First-principles data

## gas-phase dissociative electron attachment e⁻ + GaMe2(NMe2) → GaMe2⁻ + NMe2
PBE0-D3(BJ)//ωB97X-D3(BJ) results
remark: not checked against measurements
thermochemical threshold E_th(0 K): 2.38 eV